Al2ZnPtCa [I4mm] by r2SCAN-L → E_f -0.68 eV/atom
TaBiSrBaO6 [Cm] by r²SCAN → mean atomic volume 15.3 Å³/atom
FeLaF6 [Fm-3m], +0.8% (110) biaxial strain by PBEsol → magnetic moment per atom 0.62 Bohr magnetons per atom
calcium silicon nitride (CaSiN2) [I-42d] by r²SCAN → Debye characteristic temperature from elastic data 731.9 K
TlMgGaI2Br4 [C2] by PET-OMAD-S+D3(BJ) (machine-learned potential) → E_f -1.13 eV/atom
PbCs2Cl2At2 [I4/mmm], at p = 1.5 GPa by r2SCAN+SOC → mean atomic volume 42.1 Å³/atom
InPdTi4C2 [P-6m2], fixed Ti4CuInC2 cell by r²SCAN → nearest-neighbor distance averaged over all atoms 2.301 Å, average distance from the Pd site to its 12 nearest neighbors 2.910 Å
AlY2Si2 [Immm], +1% (001) biaxial strain, out-of-plane dimension fixed by PET-OMAD-S (machine-learned potential) → lowest Γ-point phonon frequency excluding acoustic modes (imaginary reported as negative) 136.3 cm-1
HfTi3Pd2 [P4mm] by PBEsol → mean atomic volume 16.4 Å³/atom
Tl2YLaS4 [P2/m] by MS1 → electron effective mass 1.27 m0
GaAl2Zn9 [P-1] by HISS → electronic density of states near the Fermi level (within about 0.4 eV) 0.236 states/eV per atom, ΔE_mix vs. C2/m Zn3Al and C2/m Zn3Ga 0.848 meV atom⁻¹
Ni3In [P63/mmc], -0.8% uniaxial strain along [1-100] by PET-OMat-S (machine-learned potential) (remark: without LO-TO splitting) → highest-frequency Γ mode without LO–TO splitting 259 cm-1